DFT results

Q: What does r2SCAN (on a learned potential's structures, which DFT didn't relax again where its forces were small, with any size correction from that potential's own relaxations) give for scheelite-type HfGeO4 (ion: O, by: vacancy, directions: 1)?
A: The V_O hopping barrier E_mig for the easiest percolating pathway is 1.25 eV.